Simulation summary

| Crystal | Symmetry | Method | Mass per unit volume [g/cc] | Energy relative to competing phases [meV per atom] |
|---|---|---|---|---|
| CrRh$_{2}$VO$_{6}$ | P2$_{1}$ | r²SCAN+U | 6.79 | 56 |